Simulation summary

With r2SCAN, we obtain for Y₄ScZn [P4/mmm] a resistivity times mean free path along worst axis of 214 ×10⁻¹⁶ Ω m².

With r2SCAN+rVV10, we obtain for C₆H₁₀MnN₈O [P1̄] a gap slope with pressure of -16.0 meV/GPa, a calculated gap slope with log volume of 0.29 eV, a calculated least direct gap slope with log volume of 1.02 eV, a log moment slope with log volume of -0.01 and a hydrostatic bulk modulus of 18.4 GPa.